Calculations on a v_Zr[0] center in Zr3Ti3GeSi2 (space group P31m) (27-atom simulation cell) with r2SCAN yield a mean outward shift of the defect site's first shell of neighbours of -0.015 Å and a largest shift of a host atom of 0.115 Å.
Calculations on UW3N8 (space group Pm-3m) with r2SCAN (remark: doubtful) yield a density of 12.07 g/cm³.